Simulation summary

compound & symmetry & method & calculated E$_{g}$ (freestanding monolayer) [eV] \\
\hline
ScTe$_{5}$ & #63 & r²SCAN+rVV10 & 0.00 \\
Pb$_{2}$SnO$_{6}$ & #162 & r²SCAN+rVV10 & 2.05 \\